Al1 In1 N2 in P-4m2, #115, under uniaxial strain of +3% in the [100] direction; r2SCAN+D3(BJ); average volume per atom 13 A^3/atom
PbSiO4 in C2221; GGA-PBEsol; average volume per atom 15 A^3/atom
GaAl2P3 in P3m1, -0.8% uniaxial strain along [0001]; HSE; computed minimum vertical band gap 2.961 eV
Ca2 N1 O3 Ta1 in Cmcm, #63; DFT-LDA; conduction-band effective mass 0.27 m_e
cubic BAs in F-43m, -1.5% uniaxial strain along [001]; HSE; theoretical density 5.289 g/cc; average nearest-neighbor distance 2.060 Å; shortest As nearest-neighbour distance 2.060 Å; largest As–ligand distance in the first coordination shell 2.060 Å; average transverse strain 0.305 % [experiment: unstrained BAs (F-43m): density = 5.22 g/cm³]
Hg1 Se6 Zn5 in C222, #21; GGA-PBEsol; ΔEf -0.6 eV atom⁻¹
Hg1 Pb1 S1 Te1 in Cm, #8; PET-MAD-S 1.6 (machine-learned potential) (remark: without LO-TO splitting); highest Γ-point phonon frequency 305 cm^-1
Mo2TiS3Se3 in R3; HSEsol; computed Eg 0.0 eV